Relaxed structures from a DFT study of Ti(OiPr)4 adsorbed on Si0.5Ge0.5(100), with OH on each dimer's Si and H on its Ge, on alternate sides of the row

They can include metastable forms and reference structures, such as a clean host or a free molecule. Learned potentials proposed many of the starting structures, and made any amorphous part.

A slab (C12Ge56H76O12Si56Ti), relaxed in r2SCAN+rVV10 with the first 64 atoms held:
213
Lattice="15.6507 0 0 0 15.6507 0 0 0 35" pbc="T T F"
H 3.106 1.932 5.044
H 12.511 1.949 5.015
H 0.802 1.977 5.049
H 4.72 1.985 5.044
H 7.021 1.953 5.046
H 8.6 1.961 5.017
H 10.97 1.971 5.021
H 14.876 1.952 5.017
H 0.786 5.855 5
H 3.148 5.877 5.029
H 4.722 5.863 5.037
H 7.016 5.871 5.036
H 8.607 5.855 5.006
H 10.966 5.875 5.018
H 12.543 5.861 5.042
H 14.841 5.87 5.036
H 0.775 9.786 5.017
H 3.144 9.796 5.021
H 4.685 9.774 5.015
H 7.051 9.777 5.017
H 8.627 9.803 5.049
H 10.931 9.757 5.044
H 12.545 9.81 5.044
H 14.847 9.778 5.046
H 0.782 13.68 5.006
H 3.14 13.701 5.018
H 4.718 13.687 5.042
H 7.015 13.696 5.036
H 8.612 13.68 5
H 10.973 13.703 5.029
H 12.547 13.688 5.037
H 14.841 13.697 5.036
Si 1.956 1.956 5.959
Si 5.869 1.956 5.959
Ge 9.782 1.956 5.959
Ge 13.694 1.956 5.959
Ge 1.956 5.869 5.959
Si 5.869 5.869 5.959
Ge 9.782 5.869 5.959
Si 13.694 5.869 5.959
Ge 1.956 9.782 5.959
Ge 5.869 9.782 5.959
Si 9.782 9.782 5.959
Si 13.694 9.782 5.959
Ge 1.956 13.694 5.959
Si 5.869 13.694 5.959
Ge 9.782 13.694 5.959
Si 13.694 13.694 5.959
Ge 1.956 0 7.343
Si 5.869 0 7.343
Si 9.782 0 7.343
Si 13.694 0 7.343
Si 1.956 3.913 7.343
Ge 5.869 3.913 7.343
Ge 9.782 3.913 7.343
Ge 13.694 3.913 7.343
Si 1.956 7.825 7.343
Si 5.869 7.825 7.343
Ge 9.782 7.825 7.343
Si 13.694 7.825 7.343
Ge 1.956 11.738 7.343
Ge 5.869 11.738 7.343
Si 9.782 11.738 7.343
Ge 13.694 11.738 7.343
Ge 7.827 0.005 8.725
Ge 0.025 3.921 8.742
Si 11.739 3.935 8.719
Si 3.889 3.957 8.7
Si 3.914 7.764 8.67
Si 11.765 7.792 8.694
Ge 15.648 7.832 8.722
Ge 7.853 11.749 8.742
Si 3.913 11.767 8.706
Si 11.715 11.776 8.711
Si 3.941 15.62 8.687
Si 11.739 15.588 8.678
Ge 7.823 3.955 8.786
Ge 7.796 7.799 8.763
Ge 15.646 11.782 8.786
Ge 15.619 15.62 8.762
Ge 11.758 1.928 9.992
Ge 3.937 1.951 9.992
Ge 3.929 9.762 9.967
Ge 11.759 9.768 10.011
Si 7.808 1.965 10.068
Si 15.63 1.956 10.06
Si 3.934 5.866 10.124
Si 7.812 9.787 10.064
Si 15.622 9.791 10.065
Si 11.762 13.69 10.136
Si 7.795 5.883 10.223
Ge 11.755 5.871 10.175
Ge 15.638 5.88 10.215
Ge 3.932 13.7 10.161
Ge 7.82 13.705 10.224
Si 15.615 13.709 10.227
Si 5.864 9.817 11.335
Ge 1.948 1.923 11.375
Si 5.878 1.947 11.366
Ge 9.776 1.945 11.386
Si 13.701 1.969 11.363
Ge 9.769 9.749 11.405
Ge 1.952 9.773 11.355
Si 13.704 9.765 11.383
Ge 2.01 5.875 11.605
Si 5.84 5.893 11.556
Ge 9.754 5.9 11.642
Si 13.692 5.872 11.64
Ge 1.935 13.728 11.624
Si 5.86 13.698 11.631
Ge 9.841 13.684 11.624
Si 13.667 13.71 11.576
Si 5.873 0.105 12.837
Si 13.711 0.108 12.808
Si 13.691 3.812 12.844
Si 5.863 7.953 12.757
Si 5.859 11.641 12.836
Si 1.951 0.105 12.923
Ge 1.978 3.805 12.924
Ge 5.851 3.833 12.861
Ge 9.813 3.817 12.948
Ge 1.95 7.927 12.94
Si 13.716 7.92 12.858
Ge 1.986 11.641 12.91
Ge 13.649 11.65 12.882
Ge 9.783 0.086 12.965
Si 9.752 7.921 12.953
Ge 9.805 11.625 12.969
Ge 3.934 0.734 14.12
Si 7.772 0.673 14.129
Si 15.629 0.661 14.076
Ge 11.817 0.765 14.138
Ge 15.606 3.128 14.119
Si 3.937 3.193 14.14
Si 11.816 3.22 14.121
Si 7.745 8.504 14.054
Ge 11.763 8.528 14.112
Ge 3.983 8.601 14.111
Ge 7.762 10.967 14.13
Ge 15.637 10.971 14.133
Si 3.975 11.058 14.103
Ge 7.805 3.136 14.164
Si 15.618 8.508 14.153
Si 11.746 10.976 14.2
H 11.845 7.972 15.544
O 15.626 0.014 15.609
H 3.986 0.176 15.556
H 11.9 0.231 15.583
H 15.58 3.641 15.573
H 7.76 3.663 15.612
O 7.568 7.845 15.576
H 4.085 8.048 15.551
H 0.007 11.541 15.563
H 7.699 11.469 15.581
O 4.083 11.709 15.628
O 7.771 0.034 15.66
O 4.052 3.826 15.67
O 11.96 3.853 15.655
O 0.095 7.902 15.667
H 6.649 7.727 15.839
O 11.73 11.482 15.762
H 14.765 15.616 16.034
H 6.911 15.535 16.061
H 3.242 3.838 16.188
H 11.169 3.819 16.201
H 3.278 11.691 16.152
H 14.969 7.746 16.252
H 10.694 6.083 16.4
H 12.188 10.898 16.406
H 14.195 5.333 16.614
H 8.933 6.016 16.602
H 9.704 8.342 16.756
C 9.874 6.234 17.107
H 14.15 11.781 17.121
H 0.733 6.202 17.419
O 13.911 7.163 17.454
O 13.213 10.034 17.546
C 14.272 5.785 17.61
C 9.869 7.668 17.604
H 0.2 10.009 17.571
H 9.996 5.546 17.949
C 14.047 11.118 17.988
C 0.053 5.7 18.108
H 0.353 4.654 18.201
H 12.277 5.212 18.19
H 7.818 7.72 18.232
O 11.139 7.987 18.151
Ti 12.853 8.394 18.309
C 15.417 10.597 18.382
C 13.3 5.088 18.543
H 13.521 4.02 18.588
H 0.436 11.431 18.605
C 8.804 7.917 18.654
H 12.37 12.217 18.78
H 8.835 8.953 18.995
H 0.134 6.173 19.09
C 13.352 11.872 19.106
H 15.345 9.968 19.273
H 13.943 12.741 19.403
H 8.958 7.259 19.512
H 13.381 5.503 19.552
O 13.287 8.449 20.044
H 13.229 11.223 19.977
H 10.79 8.38 20.977
H 11.484 6.76 21.113
C 12.906 8.351 21.405
C 11.509 7.772 21.525
H 13.957 6.506 21.771
H 12.906 9.374 21.807
H 14.94 7.96 22.011
C 13.947 7.531 22.147
H 11.204 7.728 22.573
H 13.721 7.504 23.214

A slab (C12Ge56H76O12Si56Ti), relaxed in r2SCAN+rVV10 with the first 64 atoms held:
213
Lattice="15.6507 0 0 0 15.6507 0 0 0 35" pbc="T T F"
H 3.106 1.932 5.044
H 12.511 1.949 5.015
H 0.802 1.977 5.049
H 4.72 1.985 5.044
H 7.021 1.953 5.046
H 8.6 1.961 5.017
H 10.97 1.971 5.021
H 14.876 1.952 5.017
H 0.786 5.855 5
H 3.148 5.877 5.029
H 4.722 5.863 5.037
H 7.016 5.871 5.036
H 8.607 5.855 5.006
H 10.966 5.875 5.018
H 12.543 5.861 5.042
H 14.841 5.87 5.036
H 0.775 9.786 5.017
H 3.144 9.796 5.021
H 4.685 9.774 5.015
H 7.051 9.777 5.017
H 8.627 9.803 5.049
H 10.931 9.757 5.044
H 12.545 9.81 5.044
H 14.847 9.778 5.046
H 0.782 13.68 5.006
H 3.14 13.701 5.018
H 4.718 13.687 5.042
H 7.015 13.696 5.036
H 8.612 13.68 5
H 10.973 13.703 5.029
H 12.547 13.688 5.037
H 14.841 13.697 5.036
Si 1.956 1.956 5.959
Si 5.869 1.956 5.959
Ge 9.782 1.956 5.959
Ge 13.694 1.956 5.959
Ge 1.956 5.869 5.959
Si 5.869 5.869 5.959
Ge 9.782 5.869 5.959
Si 13.694 5.869 5.959
Ge 1.956 9.782 5.959
Ge 5.869 9.782 5.959
Si 9.782 9.782 5.959
Si 13.694 9.782 5.959
Ge 1.956 13.694 5.959
Si 5.869 13.694 5.959
Ge 9.782 13.694 5.959
Si 13.694 13.694 5.959
Ge 1.956 0 7.343
Si 5.869 0 7.343
Si 9.782 0 7.343
Si 13.694 0 7.343
Si 1.956 3.913 7.343
Ge 5.869 3.913 7.343
Ge 9.782 3.913 7.343
Ge 13.694 3.913 7.343
Si 1.956 7.825 7.343
Si 5.869 7.825 7.343
Ge 9.782 7.825 7.343
Si 13.694 7.825 7.343
Ge 1.956 11.738 7.343
Ge 5.869 11.738 7.343
Si 9.782 11.738 7.343
Ge 13.694 11.738 7.343
Ge 7.824 0.007 8.723
Ge 0.025 3.922 8.743
Si 11.74 3.934 8.717
Si 3.89 3.958 8.703
Ge 0 7.833 8.723
Si 3.914 7.767 8.676
Si 11.765 7.788 8.688
Si 3.914 11.759 8.715
Ge 7.852 11.75 8.741
Si 11.716 11.781 8.704
Si 3.941 15.616 8.69
Si 11.739 15.591 8.675
Ge 7.823 3.957 8.787
Ge 7.794 7.798 8.762
Ge 15.647 11.78 8.789
Ge 15.62 15.62 8.762
Ge 11.758 1.929 9.991
Ge 3.936 1.95 9.992
Ge 3.932 9.757 9.991
Ge 11.761 9.771 9.99
Si 7.803 1.966 10.068
Si 15.628 1.956 10.06
Si 3.938 5.869 10.13
Si 7.806 9.787 10.059
Si 15.633 9.789 10.071
Si 11.762 13.695 10.129
Si 7.796 5.884 10.225
Ge 11.758 5.869 10.171
Ge 15.638 5.882 10.218
Ge 3.929 13.694 10.168
Ge 7.812 13.707 10.22
Si 15.62 13.708 10.228
Ge 1.947 1.921 11.375
Si 5.874 1.946 11.37
Ge 9.773 1.945 11.38
Si 13.699 1.972 11.364
Ge 9.774 9.747 11.375
Ge 1.952 9.776 11.387
Si 5.876 9.807 11.358
Si 13.699 9.753 11.364
Ge 2.01 5.876 11.608
Si 5.847 5.895 11.567
Ge 9.758 5.903 11.636
Si 13.688 5.874 11.641
Ge 1.934 13.716 11.639
Si 5.859 13.692 11.638
Ge 9.837 13.694 11.611
Si 13.667 13.718 11.567
Si 5.872 0.102 12.838
Si 13.71 0.112 12.809
Si 13.688 3.813 12.845
Si 5.892 7.943 12.792
Ge 13.665 11.646 12.841
Si 1.949 0.103 12.923
Ge 1.973 3.803 12.921
Ge 5.849 3.832 12.868
Ge 9.809 3.817 12.938
Si 9.776 7.936 12.929
Si 13.705 7.926 12.857
Si 5.852 11.637 12.853
Ge 9.797 11.624 12.928
Ge 9.784 0.089 12.962
Ge 1.95 7.915 12.964
Ge 1.996 11.642 12.958
Ge 3.932 0.732 14.121
Si 7.774 0.671 14.126
Si 15.628 0.668 14.075
Ge 11.816 0.774 14.139
Ge 15.602 3.135 14.124
Si 3.93 3.193 14.14
Si 11.807 3.233 14.122
Si 7.799 8.493 14.076
Ge 3.997 8.593 14.112
Ge 11.761 8.552 14.129
Ge 7.771 10.961 14.123
Si 11.761 11.012 14.136
Ge 15.619 10.98 14.141
Ge 7.807 3.134 14.163
Si 15.601 8.519 14.15
Si 3.988 11.043 14.159
H 4.129 8.043 15.543
O 15.62 0.013 15.607
H 3.983 0.174 15.558
H 11.896 0.23 15.581
H 7.768 3.662 15.611
H 15.573 3.656 15.574
O 11.925 3.88 15.646
O 7.79 7.837 15.603
H 11.795 8.001 15.565
H 7.745 11.482 15.573
H 15.525 11.528 15.569
O 7.777 0.021 15.654
O 4.019 3.822 15.678
O 15.573 7.916 15.682
O 4.121 11.624 15.688
O 11.869 11.645 15.673
H 6.928 7.776 16.025
H 14.748 15.565 16.002
H 11.032 11.788 16.124
H 6.917 15.556 16.067
H 3.208 3.763 16.192
H 11.113 3.916 16.158
H 3.369 11.466 16.302
H 1.698 13.254 16.269
H 15.466 8.568 16.408
H 2.458 7.18 16.694
H 13.333 9.886 17.012
C 1.719 12.966 17.329
O 1.971 11.552 17.359
H 15.215 12.809 17.396
H 13.747 7.501 17.593
H 3.814 13.424 17.571
O 15.232 9.699 17.709
C 2.527 7.344 17.776
H 4.655 7.665 17.815
H 0.21 14.366 17.937
H 2.719 14.768 17.937
H 4.175 5.968 17.978
O 2.313 8.734 17.991
C 13.825 9.632 17.96
C 0.374 13.288 17.952
C 2.858 13.688 18.023
H 0.462 6.792 18.073
H 1.606 5.465 18.284
C 3.921 6.992 18.26
Ti 1.252 10.131 18.292
C 13.456 8.216 18.363
C 1.445 6.53 18.463
H 12.376 8.137 18.507
H 13.669 11.663 18.68
C 13.429 10.652 19.009
H 0.344 12.947 18.991
H 2.881 13.422 19.083
H 12.354 10.598 19.191
H 3.983 7.084 19.346
H 13.952 7.951 19.3
H 1.467 6.703 19.541
H 13.953 10.454 19.947
O 1.164 10.54 20.029
H 3.211 9.092 20.942
H 3.383 11.657 21.024
H 1.689 8.316 21.408
C 1.618 10.473 21.367
H 1.948 12.605 21.452
C 2.347 9.163 21.606
C 2.492 11.682 21.655
H 0.725 10.513 22.004
H 2.694 9.1 22.638
H 2.806 11.687 22.701

A slab (C12Ge56H76O12Si56Ti), relaxed in r2SCAN+rVV10 with the first 64 atoms held:
213
Lattice="15.6507 0 0 0 15.6507 0 0 0 35" pbc="T T F"
H 3.106 1.932 5.044
H 12.511 1.949 5.015
H 0.802 1.977 5.049
H 4.72 1.985 5.044
H 7.021 1.953 5.046
H 8.6 1.961 5.017
H 10.97 1.971 5.021
H 14.876 1.952 5.017
H 0.786 5.855 5
H 3.148 5.877 5.029
H 4.722 5.863 5.037
H 7.016 5.871 5.036
H 8.607 5.855 5.006
H 10.966 5.875 5.018
H 12.543 5.861 5.042
H 14.841 5.87 5.036
H 0.775 9.786 5.017
H 3.144 9.796 5.021
H 4.685 9.774 5.015
H 7.051 9.777 5.017
H 8.627 9.803 5.049
H 10.931 9.757 5.044
H 12.545 9.81 5.044
H 14.847 9.778 5.046
H 0.782 13.68 5.006
H 3.14 13.701 5.018
H 4.718 13.687 5.042
H 7.015 13.696 5.036
H 8.612 13.68 5
H 10.973 13.703 5.029
H 12.547 13.688 5.037
H 14.841 13.697 5.036
Si 1.956 1.956 5.959
Si 5.869 1.956 5.959
Ge 9.782 1.956 5.959
Ge 13.694 1.956 5.959
Ge 1.956 5.869 5.959
Si 5.869 5.869 5.959
Ge 9.782 5.869 5.959
Si 13.694 5.869 5.959
Ge 1.956 9.782 5.959
Ge 5.869 9.782 5.959
Si 9.782 9.782 5.959
Si 13.694 9.782 5.959
Ge 1.956 13.694 5.959
Si 5.869 13.694 5.959
Ge 9.782 13.694 5.959
Si 13.694 13.694 5.959
Ge 1.956 0 7.343
Si 5.869 0 7.343
Si 9.782 0 7.343
Si 13.694 0 7.343
Si 1.956 3.913 7.343
Ge 5.869 3.913 7.343
Ge 9.782 3.913 7.343
Ge 13.694 3.913 7.343
Si 1.956 7.825 7.343
Si 5.869 7.825 7.343
Ge 9.782 7.825 7.343
Si 13.694 7.825 7.343
Ge 1.956 11.738 7.343
Ge 5.869 11.738 7.343
Si 9.782 11.738 7.343
Ge 13.694 11.738 7.343
Ge 7.825 0.004 8.722
Ge 0.026 3.922 8.742
Si 11.74 3.933 8.716
Si 3.891 3.959 8.704
Ge -0.001 7.832 8.722
Si 3.913 7.762 8.674
Si 11.766 7.793 8.69
Ge 7.851 11.745 8.743
Si 3.914 11.755 8.715
Si 11.716 11.785 8.703
Si 3.94 15.617 8.688
Si 11.74 15.59 8.677
Ge 7.821 3.957 8.787
Ge 7.795 7.798 8.762
Ge 15.647 11.785 8.786
Ge 15.619 15.623 8.763
Ge 11.759 1.929 9.992
Ge 3.936 1.951 9.991
Ge 3.933 9.749 9.989
Ge 11.761 9.779 9.991
Si 7.804 1.963 10.064
Si 15.628 1.959 10.063
Si 3.94 5.869 10.136
Si 7.806 9.782 10.065
Si 15.631 9.793 10.062
Si 11.764 13.694 10.134
Si 7.79 5.885 10.226
Ge 11.755 5.869 10.165
Ge 15.642 5.88 10.216
Ge 3.928 13.694 10.163
Ge 7.818 13.704 10.22
Si 15.616 13.711 10.229
Ge 1.948 1.924 11.376
Si 5.875 1.944 11.365
Ge 9.772 1.942 11.378
Si 13.698 1.974 11.369
Ge 1.947 9.77 11.376
Si 5.872 9.779 11.362
Ge 9.778 9.756 11.38
Si 13.703 9.777 11.36
Ge 2.012 5.874 11.613
Si 5.845 5.901 11.58
Ge 9.756 5.903 11.628
Si 13.689 5.87 11.629
Ge 1.932 13.723 11.633
Si 5.859 13.691 11.627
Ge 9.84 13.687 11.617
Si 13.668 13.718 11.578
Si 5.872 0.099 12.831
Si 13.711 0.115 12.817
Si 13.688 3.818 12.849
Si 5.894 7.937 12.836
Si 13.701 7.931 12.819
Si 5.854 11.629 12.823
Si 1.949 0.106 12.922
Ge 1.976 3.802 12.929
Ge 5.849 3.827 12.862
Ge 9.806 3.818 12.929
Si 9.769 7.933 12.918
Ge 1.98 11.64 12.937
Ge 9.812 11.626 12.949
Ge 13.664 11.651 12.869
Ge 9.787 0.087 12.962
Ge 1.959 7.92 12.963
Ge 3.935 0.728 14.117
Si 7.773 0.673 14.117
Si 15.631 0.668 14.083
Ge 11.814 0.779 14.143
Ge 15.602 3.136 14.126
Si 3.937 3.187 14.143
Si 11.8 3.239 14.118
Si 7.814 8.507 14.104
Si 15.594 8.498 14.118
Ge 3.989 8.597 14.146
Ge 11.763 8.55 14.096
Ge 7.764 10.972 14.103
Si 3.981 11.056 14.114
Ge 7.807 3.135 14.159
Si 11.769 11.004 14.18
Ge 15.626 10.96 14.16
H 11.858 7.972 15.518
H 7.676 11.513 15.534
O 15.646 0.015 15.611
H 3.99 0.167 15.553
H 11.888 0.24 15.588
H 7.773 3.661 15.608
H 15.57 3.659 15.575
O 11.889 3.896 15.646
O 15.583 7.844 15.646
O 7.816 7.896 15.636
H 4.037 8.055 15.586
H 15.595 11.487 15.608
O 4.1 11.716 15.64
O 7.756 0.023 15.651
O 4.055 3.808 15.677
O 11.906 11.578 15.709
H 14.717 7.734 16.048
H 6.88 15.532 16.022
H 14.792 15.599 16.049
H 11.07 3.866 16.149
H 3.268 11.83 16.109
H 3.242 3.839 16.189
H 9.401 13.267 16.239
H 11.136 11.46 16.312
H 7.641 8.533 16.36
H 10.239 7.106 16.775
H 5.469 9.851 16.961
O 9.733 11.569 17.322
C 9.443 12.975 17.298
H 7.293 12.762 17.386
H 5.914 7.45 17.482
H 11.528 13.485 17.521
O 7.366 9.662 17.666
C 10.336 7.354 17.839
H 12.467 7.653 17.789
O 10.136 8.758 17.949
C 5.957 9.574 17.904
C 8.096 13.252 17.941
H 7.904 14.325 17.948
H 10.403 14.801 17.899
C 10.57 13.725 17.983
H 11.979 5.985 18.129
H 8.277 6.841 18.224
Ti 9.034 10.125 18.233
C 11.741 7.034 18.317
C 5.599 8.143 18.263
H 4.518 8.048 18.382
H 9.42 5.533 18.543
C 9.267 6.612 18.619
H 5.773 11.58 18.687
C 5.545 10.557 18.982
H 8.089 12.893 18.975
H 10.609 13.457 19.042
H 6.078 7.86 19.204
H 4.47 10.483 19.159
H 11.832 7.231 19.387
H 9.307 6.89 19.676
H 6.067 10.336 19.916
O 8.978 10.479 19.987
H 11.253 11.443 20.922
H 10.136 9.24 21.128
C 9.548 10.161 21.245
C 10.47 11.292 21.667
H 9.902 12.219 21.768
H 7.779 9.11 21.895
C 8.426 9.918 22.239
H 7.823 10.822 22.35
H 10.941 11.066 22.625
H 8.83 9.647 23.216

A slab (C12Ge56H76O12Si56Ti), relaxed in r2SCAN+rVV10 with the first 64 atoms held:
213
Lattice="15.6507 0 0 0 15.6507 0 0 0 35" pbc="T T F"
H 3.106 1.932 5.044
H 12.511 1.949 5.015
H 0.802 1.977 5.049
H 4.72 1.985 5.044
H 7.021 1.953 5.046
H 8.6 1.961 5.017
H 10.97 1.971 5.021
H 14.876 1.952 5.017
H 0.786 5.855 5
H 3.148 5.877 5.029
H 4.722 5.863 5.037
H 7.016 5.871 5.036
H 8.607 5.855 5.006
H 10.966 5.875 5.018
H 12.543 5.861 5.042
H 14.841 5.87 5.036
H 0.775 9.786 5.017
H 3.144 9.796 5.021
H 4.685 9.774 5.015
H 7.051 9.777 5.017
H 8.627 9.803 5.049
H 10.931 9.757 5.044
H 12.545 9.81 5.044
H 14.847 9.778 5.046
H 0.782 13.68 5.006
H 3.14 13.701 5.018
H 4.718 13.687 5.042
H 7.015 13.696 5.036
H 8.612 13.68 5
H 10.973 13.703 5.029
H 12.547 13.688 5.037
H 14.841 13.697 5.036
Si 1.956 1.956 5.959
Si 5.869 1.956 5.959
Ge 9.782 1.956 5.959
Ge 13.694 1.956 5.959
Ge 1.956 5.869 5.959
Si 5.869 5.869 5.959
Ge 9.782 5.869 5.959
Si 13.694 5.869 5.959
Ge 1.956 9.782 5.959
Ge 5.869 9.782 5.959
Si 9.782 9.782 5.959
Si 13.694 9.782 5.959
Ge 1.956 13.694 5.959
Si 5.869 13.694 5.959
Ge 9.782 13.694 5.959
Si 13.694 13.694 5.959
Ge 1.956 0 7.343
Si 5.869 0 7.343
Si 9.782 0 7.343
Si 13.694 0 7.343
Si 1.956 3.913 7.343
Ge 5.869 3.913 7.343
Ge 9.782 3.913 7.343
Ge 13.694 3.913 7.343
Si 1.956 7.825 7.343
Si 5.869 7.825 7.343
Ge 9.782 7.825 7.343
Si 13.694 7.825 7.343
Ge 1.956 11.738 7.343
Ge 5.869 11.738 7.343
Si 9.782 11.738 7.343
Ge 13.694 11.738 7.343
Ge 7.825 0.013 8.723
Ge 0.025 3.923 8.743
Si 11.74 3.935 8.717
Si 3.891 3.959 8.704
Ge 0 7.829 8.722
Si 3.914 7.763 8.675
Si 11.766 7.79 8.69
Ge 7.852 11.748 8.741
Si 3.915 11.757 8.714
Si 11.716 11.781 8.705
Si 3.941 15.619 8.687
Si 11.738 15.59 8.675
Ge 7.822 3.959 8.789
Ge 7.795 7.793 8.762
Ge 15.646 11.779 8.787
Ge 15.619 15.623 8.76
Ge 11.753 1.928 9.989
Ge 3.938 1.952 9.991
Ge 3.934 9.752 9.989
Ge 11.767 9.773 9.995
Si 7.8 1.97 10.073
Si 15.629 1.957 10.059
Si 3.94 5.869 10.135
Si 7.809 9.781 10.056
Si 15.628 9.787 10.066
Si 11.762 13.693 10.13
Si 7.789 5.884 10.234
Ge 11.757 5.871 10.171
Ge 15.641 5.882 10.223
Ge 3.931 13.695 10.159
Ge 7.819 13.71 10.212
Si 15.614 13.709 10.22
Ge 1.95 1.927 11.371
Ge 9.772 1.949 11.384
Si 5.871 1.956 11.376
Si 13.695 1.968 11.357
Ge 9.776 9.749 11.375
Ge 1.947 9.767 11.377
Si 5.88 9.792 11.355
Si 13.705 9.757 11.375
Ge 2.015 5.87 11.616
Si 5.841 5.892 11.585
Ge 9.758 5.901 11.637
Si 13.688 5.875 11.64
Ge 1.93 13.725 11.618
Si 5.866 13.701 11.621
Ge 9.838 13.699 11.612
Si 13.666 13.717 11.569
Si 5.873 0.102 12.831
Si 13.708 0.11 12.807
Si 13.685 3.809 12.833
Si 5.889 7.943 12.817
Si 5.871 11.642 12.819
Si 1.946 0.101 12.909
Ge 1.981 3.799 12.933
Ge 5.817 3.83 12.894
Ge 9.806 3.82 12.947
Si 9.781 7.935 12.925
Si 13.709 7.925 12.864
Ge 1.98 11.648 12.923
Ge 9.808 11.628 12.928
Ge 13.673 11.651 12.858
Ge 9.782 0.092 12.966
Ge 1.954 7.917 12.968
Ge 3.929 0.7 14.112
Si 7.769 0.674 14.127
Si 15.629 0.659 14.067
Ge 11.817 0.775 14.14
Ge 15.6 3.121 14.096
Si 11.812 3.233 14.12
Si 7.812 8.505 14.076
Ge 11.761 8.549 14.133
Ge 3.989 8.624 14.128
Ge 7.774 10.97 14.113
Si 11.767 11.008 14.146
Si 3.988 11.082 14.09
Si 3.903 3.141 14.191
Ge 7.796 3.138 14.163
Si 15.606 8.521 14.161
Ge 15.633 10.976 14.157
H 3.978 0.129 15.542
H 15.564 3.622 15.543
O 15.637 0.011 15.598
H 11.897 0.234 15.583
H 7.766 3.656 15.618
O 11.948 3.884 15.646
O 7.833 7.868 15.614
H 11.794 7.994 15.566
H 4.053 8.105 15.576
H 7.731 11.491 15.563
H 15.601 11.517 15.6
O 4.131 11.764 15.6
O 7.764 0.026 15.656
O 15.534 8.06 15.737
O 11.891 11.651 15.671
O 3.899 3.51 15.785
H 14.782 15.609 16.034
H 3.768 4.42 16.129
H 0.322 7.253 16.073
H 7.033 8.002 16.131
H 3.322 11.83 16.114
H 6.901 15.571 16.066
H 11.135 3.92 16.157
H 11.104 11.605 16.22
H 5.788 5.834 16.411
H 14.717 5.211 16.725
H 2.111 9.895 16.736
O 3.878 5.859 17.112
O 0.894 5.965 17.195
C 5.283 5.901 17.386
H 5.326 8.069 17.464
C 15.297 5.4 17.636
H 0.492 3.416 17.727
H 5.399 3.775 17.743
C 2.127 9.696 17.82
H 14.363 7.323 17.945
H 0.004 9.353 17.871
Ti 2.42 6.556 18.005
O 2.463 8.332 17.977
H 4.181 10.348 18.046
C 5.658 7.213 18.056
C 5.675 4.706 18.237
H 6.738 7.266 18.207
H 0.479 11.012 18.255
C 15.553 4.089 18.352
H 6.754 4.705 18.408
C 0.746 9.961 18.387
H 2.977 11.604 18.378
C 14.551 6.402 18.497
C 3.202 10.54 18.485
H 14.605 3.6 18.585
H 13.591 5.985 18.81
H 5.181 7.289 19.038
H 5.167 4.757 19.203
H 0.444 4.267 19.283
H 15.133 6.637 19.393
H 0.73 9.73 19.455
H 3.239 10.314 19.553
O 2.49 6.003 19.7
H 3.588 8.144 20.833
C 2.713 6.185 21.085
H 1.853 8.156 21.172
H 3.675 5.707 21.318
C 2.798 7.665 21.412
H 1.576 4.424 21.595
H 0.644 5.931 21.628
C 1.612 5.481 21.858
H 3.007 7.809 22.474
H 1.787 5.566 22.932
